the bare TaC(100) surface was studied in r2SCAN ΔSCF on r2SCAN+rVV10 geometries (remark: its lab check passed, but had no case like this), where its C 1s core-electron binding energy (CEBE) in the bulk interior, with respect to E_F and calibrated to a single experimental line equals 283.09 eV.
Interstitial P in zinc-blende InP (F-43m) (charge 0, spin 1/2, about Cs symmetry, nucleus: P with 1 P at 2.13 Å and 3 In at 2.45 to 2.94 Å, part of the defect and with the most spin) was studied in HSE06 (remark: the isotropic part lacks core polarization), where its ³¹P A-tensor principal component of least magnitude equals -145 MHz, its ³¹P principal hyperfine coupling constant (intermediate in magnitude) equals -151 MHz and its largest-magnitude eigenvalue of A(³¹P) equals 425 MHz.
Within HSE06, wurtzite GaN with Zn on 2.08% of the cation sites and O on 2.08% of the anion sites (stress-free, one quasi-random Ga47ZnN47O cell, single domain) (remark: the same calculation in r2SCAN+rVV10 missed its lab check) is found to have a piezoelectric strain constant d33 of 2.6 pm/V, a piezoelectric strain constant d31 of -1.4 pm/V, a piezoelectric strain constant d15 of -3.0 pm/V and a film piezoelectric modulus d33,f under substrate clamping, along c of 1.97 pm/V.
An O atom (bonded to 1 In, 1 Ga and 2 Zn at 1.87 to 2.31 Å) in amorphous InGaZnO_x (In/Ga/Zn molar ratio 5/1/3) (defect-free, quenched sample 4) was studied in LAK on r2SCAN geometries (remark: such values missed their lab check; a learned potential made the glass), where its C_Q(¹⁷O) equals 3.50 MHz.